[optB88-vdW] cubic Fe3Si (Fm-3m): v_L = 6.83 km s⁻¹, S-wave velocity V_S = 3.57 km s⁻¹, Debye temperature T_D = 528 K; vs experimental value: Debye temperature 477 K
[MS2] tetragonal gamma-AlLiO2: v_L = 8.13 km s⁻¹, S-wave velocity V_S = 4.50 km s⁻¹, Debye temperature T_D = 682 K; vs experimental value: AlLiO2 (phase not stated): Debye temperature 676 K (calorimetric, low-temperature heat capacity)